DFT-r2SCAN gives PtTiO4 (space group I41md) (temperature: 300) a highest principal lattice thermal conductivity (LTC) at 300 K from an r2SCAN phonon BTE calculation of 16.50 W/(m·K), an isotopically pure average lattice thermal conductivity at 300 K (r2SCAN, BTE) of 14.98 W/(m·K), a proportion of heat-carrying phonon scattering due to four-phonon interactions in an r2SCAN BTE calculation at 300 K of 5.8 %, a Λ50 at 300 K (phonon BTE, r2SCAN) of 65.3 nm, a lattice thermal conductivity along the a axis at 300 K from the Boltzmann transport equation with r2SCAN of 14.12 W/(m·K) and a lattice contribution to the thermal conductivity along b at 300 K (Boltzmann transport, r2SCAN meta-GGA) of 14.12 W/(m·K).